## hydroxylated monoclinic HfO2 (-111) facet with 2.3 terminal OH and 2.3 μ-OH groups per nm², O atom (in C2H6HfO2; bonded to C and Hf, and to Hf of the surface) of the adsorbed product of the step O-H* + O-Hf(OMe)3* → (O)2Hf(OMe)2* + MeOH (earlier: Hf(OMe)4 monomer binds at O-H and loses OMe as MeOH), at a coverage of 0.76/nm²
HSE06 ΔSCF on r²SCAN+rVV10 geometries results
remark: its lab check passed, but had no case like this; the product may have lower forms
O 1s core-electron binding energy (CEBE) from the adsorbate-free substrate's vacuum level on a scale anchored to one measured line: 536.43 eV
O 1s core-level shift with respect to the substrate line: 1.24 eV

## hydrogen interstitial defect in amorphous In-Ga-Zn oxide of metal composition In:Ga:Zn = 3:1:1
HSE06 (relaxed in HSE06) results
remark: a learned potential made the glass; not checked against measurements
standard deviation over sites of the lowest single-hop barrier for proton transfer to another O, charge +1: 0.23 eV

## amorphous Al2O3 with 7.2 OH per 100 Å² of surface, reaction C8H17S* + H* → OctSH at a full inhibitor layer of 1-octanethiol (bound by OctSH + OH* → C8H17S* + H2O; 4.5 per nm²), slab cell with a surface area of 1.11 nm²
transition-state theory on rev-vdW-DF2//r²SCAN+rVV10 results
remark: r2SCAN+rVV10 missed its lab check on layers' densities and losses; one patch of a glass that a learned potential made; the saddle may be that of another motion; the slab has a lower form
Arrhenius E_a of the forward reaction at 250 °C: 1.15 eV
decadic logarithm of the rate constant for the forward step in s⁻¹ at 250 °C: 2.6
log10 of the backward rate constant (s⁻¹) at 250 °C: 8.5

## elementary step CCHCHCHCCHCHC* → CCHCHCHC* + CHCHC* on Rh(111) at an N precoverage of 4.0 nm⁻², lateral cell area: 1.01 nm²
harmonic transition-state theory on rev-vdW-DF2 results
remark: this method missed its lab check on clean surfaces' barriers; the layer rearranges into a higher form than its reference, and a lower one may exist
decadic logarithm of the forward rate coefficient in s⁻¹ at 200 °C: 0.8
decadic logarithm of the forward rate coefficient in s⁻¹ at 300 °C: 3.1
decadic logarithm of the forward rate coefficient in s⁻¹ at 400 °C: 4.7
log10 of the site-normalized backward rate constant in s⁻¹ at unit coverages, 300 °C: 3.4

## wurtzite AlN (P63mc), C on N's site next to a vacancy of N, charge -1, spin 1/2, about Cs symmetry, nucleus: N with 4 Al at 1.86 to 1.91 Å, 1.9 Å from the atom with the most spin, mean of 2 alike
PBEsol on HSE06 geometries results
remark: the sign means little, as η is near 1
C_Q(¹⁴N): 0.29 MHz

## m-ZrO2(-111) hydroxylated with 4.5 bridging OH nm⁻², reaction [C4H9S]* + Ru(tmm)(CO)3 → [C4H9S]Ru(tmm)(CO)2* + CO (Ru(tmm)(CO)3 = tricarbonyl(trimethylenemethane)ruthenium) at a full inhibitor layer of butanethiol (bound by BuSH + OH* → C4H9S* + H2O; 3.0 per nm²), at a gas pressure of 10 Pa, in a 1.33 nm² simulation cell
transition-state theory on rev-vdW-DF2//r²SCAN+rVV10 results
remark: not checked against measurements; an unconfirmed saddle; with estimated vibrations
Arrhenius activation energy at 250 °C, relative to the adsorbed state: 1.69 eV
log10 of the surface reaction rate constant relative to the adsorbed state, k in s⁻¹, T = 250 °C: -3.3
log10 of the backward rate constant (s⁻¹) at 250 °C: 7.1
log10 of the reaction probability per surface collision at 250 °C: -15.9

## 4H-silicon carbide, nitrogen replacing carbon neighboring the oxygen interstitial, 4H polytype, charge +1, Cs symmetry, atom: the defect's O, with 1 C and 1 Si as neighbours
r2SCAN results
highest single-atom vibrational wavenumber with all other atoms frozen: 1078 cm^-1
second-highest vibrational wavenumber from the single-atom partial Hessian (all other atoms frozen): 521 cm^-1
lowest vibrational wavenumber from the single-atom partial Hessian (all other atoms frozen): 242 cm^-1

## orthorhombic Hf0.5Zr0.5O2(100) on amorphous Al2O3, interstitial H (charge +1; 1.5 Å into the amorphous Al2O3 from the interface; nearest its centre are H at 0.0 Å, O at 1.0 Å and O at 1.8 Å) in a stack
PBEsol on HSE06 geometries results
remark: atoms' shifts narrowly missed their lab check; one small model of the interface; the alloy is an ordered stand-in
defect-induced O 1s BE shift in the initial-state approximation (one atom, 1.0 Å from the defect center): 1.87 eV
defect-induced O 1s BE shift in the initial-state approximation (one atom, 1.8 Å from the defect center): 0.79 eV
defect-induced Al 2p BE shift without final-state effects (one atom 2.4 Å from the defect center, lower signed value of the 2 site types there): 0.24 eV
initial-state contribution to the defect-induced Al 2p binding-energy shift ΔE_B of an individual atom 2.4 Å from the defect center (algebraically higher of 2 distinct shifts at that distance): 0.59 eV
defect-induced Al 2p BE shift in the initial-state approximation (one atom, 2.5 Å from the defect center): 0.24 eV
defect-induced O 1s BE shift in the initial-state approximation (one atom, 2.6 Å from the defect center): 0.21 eV

## a Ge dangling bond (backed by three O) near the interface of GeO2 on Ge(001), 3.7 Å into the amorphous GeO2 from interface 2, total charge 0, reaction: Ge-H + HF → Ge-F + H2
HSE06 results
remark: one path at one site in one model; not checked against measurements
forward activation energy: 1.90 eV
activation energy of the reverse reaction: 1.84 eV
energy change of the reaction (products minus reactants): 0.06 eV

## Nb at the coincidence-site interface formed by Mo(110) and 3C-SiC(111) with Si termination, 1 solute per 0.84 nm², 6:5 surface unit cell match, twist angle 19.5°, SiC strain 2.3% and 0.2%
PBEsol results
remark: not checked against measurements; an idealized interface, with no sites tried inside the SiC
segregation energy at the preferred site with respect to the substitutional position in bulk Mo (negative = exothermic): -0.25 eV

## gas-phase dissociative electron attachment e⁻ + Co(CO)2(NO)(OH2) → Co(CO)2(OH2)⁻ (as loosely held pieces) + NO
PBE0-D3(BJ)//ωB97X-D3(BJ) results
remark: not checked against measurements; a ground state's spin is unsure
0 K thermochemical threshold energy: 1.02 eV

## dissociative electron capture by gaseous ZnFI to give ZnI + F⁻
ωB97M-V//ωB97X-D3(BJ) results
remark: not checked against measurements
0 K thermochemical threshold energy: 1.76 eV

## cubic diamond (carbon), substitutional niobium dopant, lowest-energy structure taken separately for each charge
DD-r²SCAN results
elastic dipole P at charge -1, Fermi level at the valence band maximum, with P_ij = P δ_ij (positive for expansion of the host): 45.7 eV

## the aqueous oxidation of the Si-Si bond of SiH2(SiH3)-SiH3 (a cluster model of silicon) by HO2⁻, 3 further explicit waters, etchant at 1 mol/L, an alternative to the lowest path found, multistep oxidation
ωB97M-V/SMD//B3LYP-D4 results
remark: this method missed its lab check
maximum Gibbs energy rise from the reactants or any minimum to a later transition state at 25 °C: 59.5 kJ/mol

## adsorbed MoOI2 on Mo(321)
rev-vdW-DF2 results
remark: this method missed its lab check on binding energies; a bond is so stretched that an adsorbate may be little more than its pieces; some starts fell apart, so it may be short-lived
harmonic ΔG_ads at 200 °C, 10 Pa: -5.95 eV
harmonic ΔG_ads at 300 °C, 10 Pa: -5.65 eV
harmonic ΔG_ads at 400 °C, 10 Pa: -5.35 eV

## α-cristobalite SiO2(101) with a single-silanol density of 4.9 nm⁻², reaction O-H* + NbF5 → O-NbF4* + HF (first ligand exchange), lateral cell size 1.63 nm²
r²SCAN+rVV10 results
product bond length r(Nb–O) for the newly formed bond: 1.84 Å